Simulation summary

Formula	Case	Theory	Remark	Result
O-vacancy defect near the Hf0.5Zr0.5O2(100) (orthorhombic)/SiO2 (amorphous) interface	o-Hf0.5Zr0.5O2, 5.7 Å from interface 2, 2×Hf + 1×Zr coordination	DFT-HSE06	one site in one model	net spin moment, q = +1 1 Bohr magnetons; shortest distance between neighbouring atoms across the vacancy, Hf-Zr, charge state +1 3.60 Å; largest Hirshfeld-projected spin on any one atom, an Hf atom, charge state +1 0.25 Bohr magnetons
Ta_W + H adatom pair in a suspended 2H-WS2 monolayer	-	DFT-HSE06	the same atoms are lower as another defect; such sites, shapes and spins missed their lab check	total spin moment, charge state -1 1 Bohr magnetons; shortest Ta–S interatomic distance at charge -1 2.43 Å; Bader charge on Ta (q = -1) 1.82 e; shortest H–S interatomic distance at charge -1 1.39 Å; H height above the top atomic layer in charge state -1 1.12 Å; Bader charge on H (q = -1) 0.01 e
yttrium ad-atom on a single freestanding sheet of 2H-phase MoS2	-	DFT-HSE06	the same atoms are lower as another defect; the spin is unsure; such sites, shapes and spins missed their lab check	total spin moment, charge state +1 2 Bohr magnetons
defect complex of Al_In and H near the interface of amorphous Al2O3 on amorphous In3GaZn2O8	6.6 Å into the a-In3GaZn2O8 from interface 1	DFT-HSE06	one site in one model	net spin moment, q = +3 0.00 Bohr magnetons
a Si dangling bond (backed by two N and one O) with added OH near the interface of Si4O5N2 on Si(001)	1.9 Å into the amorphous Si4O5N2 from interface 1	DFT-HSE06	one site in one model	net spin moment, q = 0 0.00 Bohr magnetons
an adatom of Au on free-standing monolayer 2H-WTe2	-	DFT-HSE06	such sites, shapes and spins missed their lab check	total spin moment, charge state +1 0.0 Bohr magnetons; shortest Au–Te interatomic distance at charge +1 2.83 Å; Au height above the top atomic layer in charge state +1 1.93 Å; Bader charge on Au (q = +1) 0.01 e; total spin moment, charge state 0 1 Bohr magnetons; shortest Au–Te interatomic distance at charge 0 2.97 Å
Sn substituting for Mo in free-standing monolayer 2H-MoTe2	-	DFT-HSE06	the spin is unsure; may be a broken-symmetry spin state; such sites, shapes and spins missed their lab check	total spin moment, charge state 0 0.0 Bohr magnetons
oxygen vacancy with incorporated fluorine near the interface between amorphous HfO2 and the amorphous InGa3Zn2O8 beneath it	0.7 Å into the a-InGa3Zn2O8 from interface 1	DFT-HSE06	one site in one model	net spin moment, q = +1 0.00 Bohr magnetons; F–Ga bond length, the shortest bond of the F atom, in charge state +1 1.922 Å; net atomic charge on the F atom from IAO population analysis, charge state +1 -0.59 e
Fe substituting for W in free-standing monolayer 2H-WSe2	-	DFT-HSE06	may be a broken-symmetry spin state; such sites, shapes and spins missed their lab check	total spin moment, charge state +1 1 Bohr magnetons; total spin moment, charge state 0 2 Bohr magnetons; total spin moment, charge state -1 3 Bohr magnetons
O_Se in free-standing monolayer 1T-SnSe2	-	DFT-HSE06	such sites, shapes and spins missed their lab check	total spin moment, charge state +2 0.0 Bohr magnetons; shortest O–Sn interatomic distance at charge +2 2.16 Å; Bader charge on O (q = +2) -1.26 e; total spin moment, charge state 0 0.0 Bohr magnetons; shortest O–Sn interatomic distance at charge 0 2.17 Å; Bader charge on O (q = 0) -1.27 e
interstitial In atom in Si-rich hydrogenated amorphous silicon nitride (a-SiN:H) containing 13 at.% H	charge state +3, averaged over the lowest-energy site in each cell	DFT-r2SCAN	the glass is a bond-switching model	total magnetic moment 0 Bohr magnetons
W_Si point defect in suspended monolayer WSi2N4	-	DFT-HSE06	such sites, shapes and spins missed their lab check	total spin moment, charge state +1 1 Bohr magnetons; total spin moment, charge state 0 2 Bohr magnetons; total spin moment, charge state -1 3 Bohr magnetons; total spin moment, charge state -2 2 Bohr magnetons
(001) silicon with a SiO2 overlayer	Si dangling bond (backed by three Si, a model of the Pb1 centre) with added CH3 near the interface, d_int = 0.7 Å (in Si, from interface #2)	DFT-HSE06	one site in one model	net spin moment, q = 0 0.00 Bohr magnetons
Si vacancy near the interface of pseudomorphic Si0.75Ge0.25 on Si(001)	0.7 Å into Si from interface 1, 4-fold Si-coordinated site	DFT-HSE06	one site in one model	net spin moment, q = 0 0.00 Bohr magnetons; shortest Si···Si separation across the vacancy, charge state 0 2.89 Å
Al on Zn's site with added H near the interface of amorphous Al2O3 on amorphous InGaZn4O7	6.7 Å into the amorphous InGaZn4O7 from interface 1	DFT-HSE06	one site in one model	net spin moment, q = +2 0.00 Bohr magnetons
Si₂Ge≡Si• defect at a HfO2/SiO2 dielectric on Si0.5Ge0.5(001) pseudomorphic to Si	in Si0.5Ge0.5, 0.6 Å from interface 4 (lower (001) face of Si0.5Ge0.5, against SiO2)	DFT-HSE06	one site in one model	net spin moment, q = 0 1 Bohr magnetons; distance from the Si atom to its nearest bonded neighbour, Si, charge state 0 2.326 Å; net atomic charge on the Si atom from IAO population analysis, charge state 0 -0.03 e; largest Hirshfeld-projected spin on any one atom, an Si atom, charge state 0 0.54 Bohr magnetons